With HSE06-D3(BJ)//r2SCAN+rVV10, we obtain for the etch step (*O)SiF3 + HBr(g) → *OH + SiBrF3(g) (HBr breaking the last Si-O back bond; once the site has reacted with 1 HF) on α-quartz SiO2(0001) with 9.7 geminal silanols per nm² (1.44 nm² cell) a lowest unoccupied eigenvalue of the reacted slab, referenced to the vacuum level, with no gas-phase products present of -1.64 eV.
Calculations on a free-standing (110) slab of monoclinic (P21/c) ZrO2 with 8 cation layers (H2O coverage of 3 per 39 Å² on each side) with one-shot HSE06 on r2SCAN+rVV10 orbitals and geometries (remark: not checked against measurements; sensitive to the arrangement of H; the k-mesh can miss a band edge) yield an electron affinity from the bulk CBM, averaged over both surfaces of 1.65 eV.
Calculations on an O atom (bonded to 1 Ga and 2 Zn; 3.23 Å from the defect) at interstitial H (charge +1; as a hydroxyl; nearest metals Ga at 2.3 Å, Zn at 2.3 Å, Ga at 2.4 Å, Ga at 2.6 Å and Zn at 2.8 Å) in a-Ga-Zn-O (cation ratio Ga:Zn = 1:1) with DFT-r2SCAN (remark: such values missed their lab check; a learned potential made the glass) yield a ¹⁷O quadrupolar coupling constant C_Q of 5.18 MHz and an asymmetry ηQ of the quadrupole coupling tensor of 0.57.
With DD-r2SCAN, we obtain for the (Vac(Ga)–H(i)) defect complex in zincblende gallium phosphide (F-43m, No. 216) (ground-state configuration in each charge state) (remark: not checked against measurements) a trap level Et − Ev (2−/−) of 0.84 eV, a pressure coefficient of the (-1/-2) transition level relative to the valence band maximum of -12 meV/GPa and a d[EC − ε(-1/-2)]/dP of -5 meV/GPa.